Computed values

Task: estimate the DFT-r2SCAN result for a neutral Si vacancy in stishovite (SiO2) in P42/mnm (24-atom cell) (remark: doubtful: the moment doesn't fit the electron count, so bands are partly filled on this k-mesh).
Answer: cell spin magnetic moment 3.876 μ_B and maximum local spin moment 0.518 μ_B